First-principles data

Crystal	System	Theory	Remark	⟨d(C–Ge)⟩ (defect C, 3 neighbors, 64-site cell, 1 k-point) [Å]
Ge-I	defect pair of bismuth on a lattice site and carbon on a lattice site, at the experimental lattice parameters, charge state 0, C_3v symmetry	hybrid DFT (HSE06)	the cell may be too small	2.046